Simulation summary

orthorhombic BiCuO₄ (Cmmm) (-1% biaxial strain in the (001) plane) was studied in DFT (PBEsol), where its density of states within about 0.2 eV of the Fermi level equals 0.385 states/eV per atom, its energy relative to the unstrained cell equals 1.690 meV/atom and its mean in-plane stress, positive in tension equals -2.368 GPa. Within HISS, rhombohedral Ba₂Pt (R3̄m) is found to have a density of states within about 0.4 eV of the Fermi level of 0.529 states/eV per atom. monoclinic Ta₂Nb₇ (C2/m) (+2% biaxial strain in the (100) plane, other dimensions held) was studied in vdW-DF3-opt2, where its density of states within about 0.2 eV of the Fermi level equals 1.554 states/eV per atom. Within DFT (PBEsol), cubic NbTa₂ (Fd3̄m) is found to have a resistivity at 300 K of 62.4 μΩ cm. tetragonal LaCuAl₂Ga (I4mm) (-3% biaxial strain in the (001) plane) was studied in DFT (r2SCAN), where its strain normal to the (001) plane equals 3.230 %. Within r²SCAN+D3(BJ), monoclinic Ca₂Bi₂O₇ (C2/m) is found to have a lowest optical phonon at the zone centre (negative if imaginary) of -57.66 cm⁻¹, a mean electronic relative permittivity of 4.051 and a long-wavelength refractive index (mean over directions) of 2.013. rhombohedral Y₂CrN (R3̄m) (-1.5% biaxial strain in the (0001) plane) was studied in DFT (r2SCAN), where its net moment equals 0.75 μB per atom. Within DFT (PBEsol), orthorhombic ZrVW₂N₂ (Amm2) (on the lattice of ZrTiW2N2) is found to have a density of states within about 0.2 eV of the Fermi level of 0.646 states/eV per atom, a Drude plasma energy (mean over directions) of 3.574 eV and a resistivity times mean free path, ρλ (mean over directions) of 12.81 10⁻¹⁶ Ω m².